Calculated properties

Calculations on CaLa3Zn4 (space group P4/mmm) with r²SCAN yield a width of hyperbolic range of 0.00 eV and a mean interband ε2 from 800 to 2500 nm of 37.
With r2SCAN+rVV10, we obtain for chalcopyrite InAgSe₂ (space group No. 122) a distance to the next valence band of 0.10 eV.